Computed values

Compound, Space group, System, Functional, Remark, Result, experimental value
Ca2Ge2Bi, P4/mbm, -, DFT (PBEsol), -, logarithmic mean energy of the phonons that couple 11.3 meV; product of λ and the phonons' mean square energy 58 meV², -
BaIrIn2Pb2, Pmma, -, DFT (r2SCAN), -, magnetic moment 0.00 μB/atom, -
BaTe3, Cmcm, -, r2SCAN+rVV10, -, volume 35.9 Å³/atom, -
Rb2PdPt2Se4, Fmmm, temperature: 300, "Boltzmann equation in PET-MAD, on a structure that the potential relaxed and DFT didn't", -, "mean lattice thermal conductivity at 300 K by the Boltzmann equation in a learned potential 0.77 W/(m K); lattice thermal conductivity in its best direction at 300 K by the Boltzmann equation in a learned potential 1.37 W/(m K); lattice thermal conductivity in its worst direction at 300 K by the Boltzmann equation in a learned potential 0.21 W/(m K); ratio of the best direction's lattice thermal conductivity to the worst's at 300 K by the Boltzmann equation in a learned potential 6.67; mean lattice thermal conductivity with one isotope of each element at 300 K by the Boltzmann equation in a learned potential 0.78 W/(m K); mean width of the phonons, as a share of their frequency, at 300 K by the Boltzmann equation in a learned potential 3.8 %", -
In2NbMoS4, Pmm2, -, vdW-DF3-opt2, -, formation energy -0.89 eV/atom, -
(NO2)BrF6, R-3, -, hybrid DFT (HSE06), -, theoretical band gap 3.94 eV, -
Hf2Al3, Fdd2, -, "PBEsol, at 300 K with vibrations", -, volume at 300 K with vibrations by PBEsol 17.92 Å³ per atom, -
NaCdO(OH), Cmcm, -, r2SCAN+rVV10, -, electron effective mass 0.29 m_e, -
Ag2GeO3, P212121, -, DFT (r2SCAN), -, "mean linear thermal expansion at 300 K in the full quasi-harmonic approximation by r2SCAN 10.6 10⁻⁶/K; share of the positive part of the expansion at 300 K that modes with a negative Grüneisen parameter cancel, by r2SCAN 1 %; thermal expansion along the least expanding axis at 300 K by r2SCAN -2.3 10⁻⁶/K", -
AcTaO4, C2/c, -, hybrid DFT (HSE06), -, theoretical least direct gap 6.09 eV, -
TaO2(OH)·H2O, Pc, -, r2SCAN+rVV10, -, density 5.81 g/cm³; cohesive energy 5.27 eV/atom, -
LiLuO2, I41/amd, -, DFT (PBE), -, formation energy -2.91 eV/atom, -
rhombohedral Bi2Te3, R-3m, -, optB88-vdW, -, formation energy -0.22 eV/atom, "formation enthalpy = -77.38 kJ/mol (273 K, metal solution calorimetry)"
Mg2Hg2Al, I4mm, -, DFT (r2SCAN), -, "highest vibration at Γ, without the longitudinal shift 232 cm⁻¹", -
Li2MgB4, R-3m, -, DFT (r2SCAN), -, magnetic moment 0.00 μB/atom, -
TaS, P-6m2, -, isotropic Eliashberg theory in PBEsol, -, superconducting temperature by isotropic Eliashberg theory 7.2 K, -
LiTaF6, R-3, -, DFT (r2SCAN), without LO-TO splitting, highest zone-center phonon 700 cm-1, -
Ga2BO3(BO3), P1, -, DFT (r2SCAN), -, theoretical band gap 4.27 eV, -
RbK2Ag3Bi2, R-3m, -, DFT (r2SCAN), -, volume 32.9 Å³/atom, -
Li2BaGeO4, I-42m, wavelength: 1064, "crystal optics for second-harmonic generation (r2SCAN's bands, shifted to HSE06's gap)", -, birefringence at 1064 nm 0.018; shortest phase-matched harmonic 592 nm, -
Tl3InCl4, Pmm2, -, r2SCAN+rVV10, -, magnetic moment 0.00 μB/atom, -
Ba2AcAu3Si3, P-6m2, -, "r2SCAN+rVV10, from the Fermi surface", -, mean plasma frequency 3.88 eV, -
RbNbWO6, P212121, -, DFT (r2SCAN), -, density 4.41 g/cm³; energy above competing phases 149 meV/atom; cohesive energy 6.03 eV/atom, -
LuPt2Si, P63/mmc, "wavelength: 633, thickness: 10", "PBEsol, for the best-conducting or the mean polarisation", above a zero of ε1 at 2.35 eV that is too damped to count, energy of the lowest plasmon for the best-conducting or the mean polarisation 14.96 eV, -